According to optB88-vdW//rev-vdW-DF2, the reaction RuCp2* + O* → Ru(cyclo[CCHCHCHCH])(Cp)* + OH* on Ru(0001) precovered with 10.1 O per nm² (periodic surface cell of 1.59 square nanometres) (remark: the same calculation in rev-vdW-DF2 missed its lab check on clean surfaces' barriers; the clean surface was searched harder than the layer; it binds differently on the clean surface; the clean surface's cell may differ in width) has an energy of the transition state less that on the clean surface, both relative to the gas of 1.25 eV.